At the PBE level, CdHgSSe (space group R3m) (uniaxial [0001] strain of -1%) shows a volume of 28.2 A^3/atom.